Computed values

Q: What does GGA-PBEsol give for WMoGeSi3 (P4/mmm)?
A: The bulk modulus B is 215 GPa.

Task: estimate the HSE06 hybrid DFT result for Ca2RhPt3 (R-3m, No. 166).
Answer: bulk modulus B 144 GPa

Task: estimate the PET-MAD-S 1.6 (machine-learned potential) result for Mo3Ir2Cu3 (Amm2, No. 38).
Answer: bulk modulus B 203 GPa

Task: estimate the PET-OMAD-S (machine-learned potential) result for BaCuZn2 (R3m, No. 160).
Answer: bulk modulus B 46 GPa

Q: What does GGA-PBEsol give for Y2Mn2CoNiGe4 (C222, No. 21)?
A: The bulk modulus B is 118 GPa.

Q: What does PET-OMat-S (machine-learned potential) give for Ba2SiS4 (P21/m)?
A: The bulk modulus B is 26 GPa.

Task: estimate the GGA-PBEsol result for Ir10CoNi (I4/mmm, No. 139).
Answer: bulk modulus B 352 GPa

Task: estimate the rVV10 result for Ge2S2SeTe (P3m1, No. 156).
Answer: bulk modulus B 38 GPa

Q: What does GGA-PBEsol give for TaAgNiCu (I-4m2, No. 119)?
A: The bulk modulus B is 192 GPa.

Task: estimate the DFT-LDA result for TiTaWAl (F-43m, No. 216).
Answer: bulk modulus B 200 GPa

Q: What does HISS give for MgZrIrMn (F-43m, No. 216)?
A: The bulk modulus B is 136 GPa.

Task: estimate the r2SCAN meta-GGA result for Ga3AlP2As2 (Cmm2).
Answer: bulk modulus B 82 GPa

Task: estimate the SevenNet-0 (machine-learned potential) result for Zr2TaNb5O12 (P1, No. 1).
Answer: bulk modulus B 119 GPa

Q: What does r2SCAN meta-GGA give for Mg2Hg2RhNi (C2)?
A: The bulk modulus B is 88 GPa.

Q: What does r²SCAN+D3(BJ) give for TiMo3S6Te2 (P3m1, No. 156)?
A: The bulk modulus B is 53 GPa.

Task: estimate the PET-OMAD-S (machine-learned potential) result for WMoSi2 (P-6m2, No. 187).
Answer: bulk modulus B 208 GPa

Task: estimate the PET-OMat-S (machine-learned potential) result for K3BiTe4 (I-43m, No. 217).
Answer: bulk modulus B 12 GPa

Task: estimate the HSE06 hybrid DFT result for Co2InGe2 (P-3m1, No. 164).
Answer: bulk modulus B 135 GPa

Q: What does GGA-PBEsol give for Na3TaS2Se2 (Fmm2, No. 42)?
A: The bulk modulus B is 23 GPa.

Task: estimate the rVV10 result for Zr3TiP2S4 (Pm, No. 6).
Answer: bulk modulus B 53 GPa

Task: estimate the MACE-MPA-0 (machine-learned potential) result for Be4Te3O (P-43m, No. 215).
Answer: bulk modulus B 89 GPa

Task: estimate the r2SCAN meta-GGA result for In3PAsSb (Cm, No. 8).
Answer: bulk modulus B 55 GPa

Q: What does PET-OMat-S (machine-learned potential) give for Co4Al3Ge (P4/mmm, No. 123)?
A: The bulk modulus B is 168 GPa.

Task: estimate the PET-OMat-S (machine-learned potential) result for Cr2InB2 (Cmmm).
Answer: bulk modulus B 163 GPa

Task: estimate the GGA-PBEsol result for WMoRhAg (Pmmm, No. 47).
Answer: bulk modulus B 260 GPa

Task: estimate the MACE-MPA-0 (machine-learned potential) result for Cr8NiPd (Cmmm, No. 65) (remark: doubtful: the cell is unstable against strain in DFT).
Answer: bulk modulus B 184 GPa

Q: What does PET-OMat-S (machine-learned potential) give for Ta5NbSi4 (P4/m, No. 83)?
A: The bulk modulus B is 200 GPa.

Q: What does GGA-PBEsol give for Cu2Ag (Cmcm, No. 63)?
A: The bulk modulus B is 143 GPa.

Task: estimate the GGA-PBEsol result for Ba3SrZn4In4 (Pm, No. 6).
Answer: bulk modulus B 34 GPa

Task: estimate the PET-OMat-S+D3(BJ) (machine-learned potential) result for AgMnAlTe3 (Cm, No. 8) (remark: not the ground state).
Answer: bulk modulus B 47 GPa

Task: estimate the SevenNet-l3i5 (machine-learned potential) result for TiZnGe (P-6m2).
Answer: bulk modulus B 116 GPa

Q: What does GGA-PBEsol give for GaAl3P3As (Pm)?
A: The bulk modulus B is 82 GPa.